First-principles data

- P diffusion along the coincidence interface of Ru(0001) with O-terminated α-quartz SiO2(0001), 13:4 coincidence cell, rotation angle 13.9°, SiO$_2$ strained by -0.9% and -0.9%: DFT (PBEsol) (remark: the same calculation in r2SCAN missed its lab check; an idealized interface) segregation energy from its most stable site in bulk Ru (negative if bound) -1.86 eV